Calculated properties

## Cu-Rh compound CuRh3 (#221)
DFT-PBEsol results
theoretical density: 11.79 g/cm3
nearest-neighbor distance averaged over all atoms: 2.647 Å
cell parameter a: 3.743 Å
mean interatomic distance between rhodium and its 12 nearest neighbouring atoms: 2.647 Å
mean interatomic distance between copper and its 12 nearest neighbouring atoms: 2.647 Å

## NaNO2 (Imm2), +0.5% biaxial strain in the (010) plane
HSE06@PBE results
theoretical band gap E_g: 4.3 eV
expt.: unstrained NaNO2 (Imm2): optical gap 3.14 eV (293 K)